Calculated properties

Task: estimate the DFT-PBE result for a tetragonal TiNbO4(100) slab (P-42_1m, #113) (4.8 Å slab).
Answer: density of states within about 0.2 eV of the Fermi level 0.519 states/eV per atom, spin polarisation near the Fermi level 48.60 % and largest spin moment on one atom 0.260 μB